First-principles data

With r²SCAN+rVV10, we obtain for the ligand transfer F* + BCl3 → Cl* + BFCl2, which hands Cl to a top Sn atom (originally bonded to 6 F; already with 1 Cl in place of as many F) on (001) facet of SnF4 (1.65 nm² supercell) (remark: the product has a lower form) a zero-point energy correction to the reaction energy, from separated reactants to separated products of 0.02 eV. With r²SCAN+rVV10, we obtain for the reaction O-H* + V(NEtMe)4 → O-V(NEtMe)3* + HNEtMe (first ligand exchange) on α-cristobalite SiO2(101) with 4.9 single Si-OH groups per nm² (1.63 nm² supercell) (remark: other bonds change too) a zero-point energy correction to the reaction energy from the separated reactants to the separated products of 0.05 eV. Calculations on the ligand transfer F* + AlCl(CH3)2 → Cl* + AlF(CH3)2, which hands Cl to a top In atom (originally bonded to 6 F; already with 2 Cl in place of as many F) on (01-12) facet of InF3 (1.17 nm² supercell) with r²SCAN+rVV10 (remark: the ligand ends on another atom) yield a zero-point energy correction to the reaction energy, from separated reactants to separated products of 0.00 eV. With r²SCAN+rVV10, we obtain for the reaction F* + H* → HF(g) (recombinative desorption) at the two atoms of one dimer (Si-F and Si-H) on clean Si(001)-(2×1) apart from the reaction site (2.36 nm² supercell) a zero-point vibrational contribution to the energy of reaction to the separated products of -0.04 eV. With r²SCAN+rVV10, we obtain for the reaction Al-N + CH3OH → Al-OCH3 + H-N of one molecule with one Al-N bond in amorphous AlN (at one 1.87 Å bond picked as typical, with the attacked Al bonded to 4 N, and the leaving N to 3 Al at angles of 110° and 114° to the bond) (remark: a learned potential made the glass; other bonds change too; the molecule splits at another bond first; the attacked bond doesn't fully break) a change in zero-point energy on reaction (from the free molecule and the empty glass) of 0.17 eV. With r²SCAN+rVV10, we obtain for the etch step (*Br)3(*O)2(*OH)2La → the surface without it + LaBr3(g) (LaBr3 leaving; once the site has reacted with 3 HBr) on bare h-La2O3(0001) slab (1.20 nm² supercell) (remark: other bonds change too) a ΔZPE for the step to the separated products of -0.10 eV. Calculations on the reaction Sn-O + HBr → Sn-Br + H-O of one molecule with one Sn-O bond in non-crystalline SnO2 (breaking one 1.93 Å bond, chosen for its low saddle-point energy, between an attacked Sn with 5 O ligands and a leaving O linking 2 Sn at an angle of 128°) with r²SCAN+rVV10 (remark: a learned potential made the glass; the molecule falls apart with no barrier; the attacked bond doesn't fully break) yield a change in zero-point energy on reaction (from the free molecule and the empty glass) of 0.19 eV. Calculations on the reaction Ge-S + NH3 → Ge-NH2 + H-S of one molecule with one Ge-S bond in non-crystalline GeS2 (one bond selected for low E_product, r = 2.42 Å, θ(Ge–S–Ge) = 89°, nearest neighbors of attacked Ge: 2 S, of leaving S: 2 Ge) with r²SCAN+rVV10 (remark: a learned potential made the glass; other bonds change too; includes a lasting rearrangement of the glass; the search may have missed a lower form) yield a change in zero-point energy on reaction (from the free molecule and the empty glass) of 0.03 eV.